Computed values

With vdW-DF2, we obtain for W2CoNi2Si4 (Imm2, #44) a theoretical VBM–CBM gap of 0.00 eV.

With DFT-r2SCAN, we obtain for a vanadium substitutional on Ti in Fe2TiO5 (C2/c, #15) (site fraction 1/4) an energy of substitution of 2.12 eV.

Calculations on a S substitutional on P in Ni2PO5 (Fddd, #70) (site fraction 1/4) with DFT-HSE06 (remark: doubtful: the cell isn't fully relaxed) yield an energy of substitution of 1.93 eV.

With DFT-HSE06, we obtain for TaCoCuAl(110) (P4mm, #99) (film 6.0 angstroms in thickness) a D(E) averaged from about 0.2 eV below to about 0.2 eV above EF of 0.518 states/eV per atom.

With DFT-r2SCAN, we obtain for the (100) surface of Ti2TaNi2Al5 (P4/mbm) (8.6 Å film) a D(E) averaged from about 0.2 eV below to about 0.2 eV above EF of 0.421 states/eV per atom.

With DFT-HSE06, we obtain for a neutral H vacancy in Li4RuH6 (R-3c) (44-atom cell, from the pure elements) an E_form of 1.68 eV.

Calculations on Ti2MoWCo6Pt6 (I-42m, #121) with DFT-r2SCAN (remark: doubtful: it includes the strain energy of another functional's geometry) yield an enthalpy of mixing ΔH_mix from the P-4m2 end members TiMoCo3Pt3 and TiWCo3Pt3 of -0.379 meV atom⁻¹.

With DFT-PBEsol, we obtain for a neutral Hg monovacancy (site 3 of 3) in Cd4Hg3Te7 (P1, #1) (28-site supercell) a theoretical largest spacing between adjacent energy levels near the Fermi level of 0.266 eV and a theoretical HOMO-LUMO energy gap ΔEHL of 0.000 eV.

Calculations on α-cristobalite BeF2(001) (film 9.9 angstroms in thickness) with TPSS yield an electron affinity χ of 2.15 eV.

With PET-MAD-S 1.6 (machine-learned potential), we obtain for Mo2Al (P-3m1) a compression modulus of 217 GPa.

With DD-r2SCANH, we obtain for a W substitutional on Ge (site 2 of 3) in CaGe2O5 (P-1, #2) (site fraction 1/12) a theoretical HOMO-LUMO energy gap ΔEHL of 3.043 eV, a net spin magnetisation per cell of 2 μ_B and a maximum local spin moment of 1.063 μ_B.

Calculations on a neutral Hf monovacancy in HfZrNb2N4 (P3m1, #156) (relative to the pure elements, supercell of 32 atoms) with DFT-r2SCAN yield an E_form of 2.86 eV.

With DFT-PBEsol, we obtain for Y2AgSe (Cmcm, #63) a D(E) averaged from about 0.2 eV below to about 0.2 eV above EF of 0.520 states/eV per atom.

Calculations on BaZrF6(110) (Cmme, #67) (film 9.5 angstroms in thickness) with DFT-HSE06 yield a theoretical VBM–CBM gap of 8.61 eV.

With DFT-r2SCAN, we obtain for the (110) surface of Fe5Co2Pt2Ni (P4mm) (5.7 Å film) (remark: doubtful) a D(E) averaged from about 0.2 eV below to about 0.2 eV above EF of 0.551 states/eV per atom and a spin polarization near the Fermi level of -57.25 %.

With DFT-HSE06, we obtain for wolframite-type ScTaO4(110) (P2/c, #13) (film 11.0 angstroms in thickness) an ionisation energy of 7.46 eV.